α-cristobalite SiO2(101) (4.9 F/nm²) with 1.2 HF/nm² added, recoil ejection of H2O from the surface, H2O with no covalent bonds to the surface and its O 0.46 Å below the highest atom, kicked as a whole along the outward normal with 0.2623 eV, 1.63 nm² cell, 0 K, single trajectory
functional: r2SCAN molecular dynamics
remark: may be off, as the trajectory didn't conserve energy well
kinetic energy of the H2O centre-of-mass motion normal to the surface after 31.3 fs: 0.24 eV
kinetic energy of the H2O centre-of-mass motion normal to the surface after 62.8 fs: 0.21 eV
kinetic energy of the H2O centre-of-mass motion normal to the surface after 97.3 fs: 0.19 eV
kinetic energy of the H2O centre-of-mass motion normal to the surface after 133.3 fs: 0.18 eV
kinetic energy of the H2O centre-of-mass motion normal to the surface after 169.3 fs: 0.17 eV